r2SCAN with HSE06 band edges gives a substitutional Ce impurity at the Si site in α-quartz SiO2 (remark: less sure for a partly filled d or f shell; the host's gap may be too narrow; not checked against measurements) a transition level ε(0/-) measured from the VBM of 5.15 eV and a transition level ε(0/-) measured down from the CBM of 2.64 eV. rev-vdW-DF2 gives the reaction Cu(acac)2* → Cu(CH3C(O)CHC(CH2)O)(acac)* + H* on Al-terminated θ-CuAl2(001) precovered with 21.9 Cu per nm² (1.83 nm² cell, acac: acetylacetonate) (remark: this method missed its lab check on clean surfaces' barriers; counts from the reactant's rearranged layer; the top may be too high, as its layer is in a higher form than the reactant's; the layer is metastable; the clean surface was searched harder than the layer; it binds differently on the clean surface) a transition-state energy relative to that on the clean surface, both referenced to the gas phase of 1.01 eV.